First-principles data

At the DFT (PBEsol) level, Al<sub>4</sub>As<sub>2</sub>InSb<sub>3</sub> (010) [Cm] (slab thickness = 4.3 Å) shows a surface formation energy of 0.5 J/m2. According to DFT (PBEsol), a (110)-oriented surface of lithium calcium germanide (Li<sub>2</sub>CaGe) [Fm-3m] (slab thickness = 9.3 Å) has a surface formation energy of 0.8 J/m2. According to DFT (PBEsol), a (010)-oriented surface of lanthanum manganese nickel oxide (La<sub>2</sub>MnNiO<sub>6</sub>) [P2<sub>1</sub>/c] (slab thickness = 10.8 Å) has a surface formation energy of 1.3 J/m2. According to rMS-RPBEl, the (11-20) surface of ScSe [P-6m2] (5.4 Å film) (remark: doubtful: it includes the strain energy of another functional's geometry) has a surface formation energy of 0.8 J/m2. According to DFT (LDA), a (0001)-oriented surface of cadmium oxide (CdO) [P6<sub>3</sub>/mmc] (slab thickness = 9.5 Å) has a surface formation energy of 0.7 J/m2. As measured, CdO (Fm-3m) has a mean surface energy of 0.5 J/m² (rough surface enthalpy from heat of dissolution of powder, heat of solution calorimetry). At the DFT (LDA) level, the (100) surface of SrCoSi [P4/nmm] (9.7 Å film) (remark: doubtful: it includes the strain energy of another functional's geometry) shows a surface formation energy of 1.2 J/m2. According to r2SCAN+D3(BJ), AsGaIn<sub>3</sub>Sb<sub>3</sub> (11-20) [R3m] (slab thickness = 6.7 Å) (remark: doubtful: it includes the strain energy of another functional's geometry) has a surface formation energy of 0.6 J/m2. At the DFT (PBEsol) level, the (110) surface of MoCo2Al [P4/mmm] (9.5 Å film) shows a surface formation energy of 2.9 J/m2. At the r2SCAN+SOC level, Cd<sub>3</sub>Mg<sub>2</sub>S<sub>3</sub>Se<sub>2</sub> (100) [Imm2] (slab thickness = 6.2 Å) (remark: doubtful: it includes the strain energy of another functional's geometry) shows a surface formation energy of 0.5 J/m2. According to mBEEF, the (010) surface of Mg3LaY2Ir3 [Amm2] (18.8 Å film) (remark: doubtful: it includes the strain energy of another functional's geometry) has a surface formation energy of 1.3 J/m2. According to hybrid DFT (HSE06), the (001) surface of WRu2 [I41/amd] (11.7 Å film) (remark: doubtful: it includes the strain energy of another functional's geometry) has a surface formation energy of 3.6 J/m2. At the hybrid DFT (HSE06) level, a (110)-oriented surface of manganese gallium oxide (MnGa<sub>2</sub>O<sub>4</sub>) [C2/m] (slab thickness = 14.3 Å) (remark: not the ground state) shows a surface formation energy of 0.9 J/m2. At the OFR2 level, a (10-11)-oriented surface of Ru-Rh compound RuRh<sub>4</sub> [R-3m] (slab thickness = 6.9 Å) (remark: doubtful: it includes the strain energy of another functional's geometry) shows a surface formation energy of 2.8 J/m2. At the r2SCAN+SOC level, a (110)-oriented surface of Ir-In compound Ir<sub>8</sub>In [I4/mmm] (slab thickness = 11.6 Å) (remark: doubtful: it includes the strain energy of another functional's geometry) shows a surface formation energy of 3.1 J/m2. At the hybrid DFT (HSE06) level, a (11-20)-oriented surface of hafnium zirconium vanadium nitride (Hf<sub>2</sub>ZrVN<sub>4</sub>) [R3m] (slab thickness = 4.7 Å) (remark: doubtful: it includes the strain energy of another functional's geometry) shows a surface formation energy of 2.7 J/m2. At the DFT (PBEsol) level, the (10-11) surface of CaPt6B2 [P6/mmm] (3.6 Å film) shows a surface formation energy of 1.8 J/m2. At the HISS level, a (110)-oriented surface of Zr-Zn-In compound Zr<sub>3</sub>ZnIn<sub>2</sub> [P4/mmm] (slab thickness = 6.5 Å) (remark: doubtful: it includes the strain energy of another functional's geometry) shows a surface formation energy of 1.6 J/m2. At the r2SCAN+SOC level, the (11-20) surface of Sc4C2SSe [P-6m2] (3.4 Å film) (remark: doubtful: it includes the strain energy of another functional's geometry) shows a surface formation energy of 1.2 J/m2. According to DFT (r2SCAN), pyrite-type O<sub>2</sub>Pt (001) (slab thickness = 12.3 Å) has a surface formation energy of 1.8 J/m2. At the DFT (r2SCAN) level, a (100)-oriented surface of Mg-Ag-In compound MgAg<sub>8</sub>In<sub>2</sub> [C2/m] (slab thickness = 7.2 Å) shows a surface formation energy of 0.8 J/m2. At the hybrid DFT (HSE06) level, a (101)-oriented surface of titanium tungsten germanide (Ti<sub>4</sub>WGe<sub>3</sub>) [I4/mcm] (slab thickness = 6.8 Å) (remark: doubtful: it includes the strain energy of another functional's geometry) shows a surface formation energy of 2.1 J/m2. At the optB88-vdW level, the (001) surface of Sr2Au [Pnnm] (9.0 Å film) (remark: doubtful: it includes the strain energy of another functional's geometry) shows a surface formation energy of 0.6 J/m2. At the hybrid DFT (HSE06) level, Pb<sub>5</sub>SSe<sub>3</sub>Te (100) [I4mm] (slab thickness = 8.7 Å) shows a surface formation energy of 0.2 J/m2. At the DFT (LDA) level, a (100)-oriented surface of Mg-La-Sn compound MgLaSn [I4/mmm] (slab thickness = 9.1 Å) (remark: doubtful: it includes the strain energy of another functional's geometry) shows a surface formation energy of 1.2 J/m2.